Ti5MnIr6 in Immm, neutral Ir vacancy (13-fold site), 24-atom cell by DFT-PBEsol → average outward displacement of the defect's nearest neighbors -0.057 angstrom, maximum atomic displacement in the host lattice 0.284 angstrom
Y6RuSb2 (yttrium ruthenium antimonide) in #189, neutral Y monovacancy (V_Y) (12-fold site), supercell of 27 atoms by DFT (r2SCAN) → average outward displacement of the defect's nearest neighbors -0.056 angstrom, maximum atomic displacement in the host lattice 0.421 angstrom